transition-state theory on ωB97M-V//r2SCAN+rVV10 gives the reaction [C2H3O2]* + HfCl4 → Cl* + [C2H3O2]HfCl3 at a full inhibitor layer of acetic acid (bound by AcOH + OH* → C2H3O2* + H2O; 0.7 per nm²) on methylated amorphous SiO2 (a model of SiOCH), with 2.8 Si-CH3 and 1.4 OH per nm² (1.45 nm² cell, gas at 10 Pa) (remark: not checked against measurements; one patch of a glass that a learned potential made; the slab may have a lower form; with estimated vibrations) a log10 of the site-normalized net reaction rate in s⁻¹ at 150 °C, with competing channels neglected of -4.7, a log10 of the site-normalized net reaction rate in s⁻¹ at 250 °C, with competing channels neglected of -4.0 and a log10 of the site-normalized net reaction rate in s⁻¹ at 350 °C, with competing channels neglected of -3.6.